First-principles data

Y5AuCu4 in P4/mmm was studied in MACE-MPA-0 (machine-learned potential), where its elastic modulus C44 equals 38.38 GPa, its VRH Poisson's ratio equals 0.291, its aggregate compressional wave velocity V_P equals 4.164 km s⁻¹, its polycrystalline shear wave velocity equals 2.262 km s⁻¹ and its Debye temperature from elastic constants equals 268.9 K. Within r2SCANh, HfGe₂Si₃N₈ in C2/m is found to have a computed largest energy gap near the Fermi level of 2.477 eV and a computed HOMO-LUMO gap of 2.477 eV.